Sc- and Mo-codoped o-ZrO2 (Pca2₁), Sc at 12.5% and Mo at 6.25% of the cation sublattice, zero stress, one Zr26Sc4Mo2O64 SQS supercell, best unconstrained minimum-energy path found for switching 32 f.u.; r2SCAN+rVV10 (remark: not checked against measurements); ferroelectric switching barrier 14.1 meV per formula unit